DFT results

## YPdZn (Cmcm)
WC results
calculated bandgap energy: 0.0 eV

## TiMo2SiC4 (P3m1)
LAK results
remark: doubtful: so small a gap may close between the k-points
calculated bandgap energy: 0.1 eV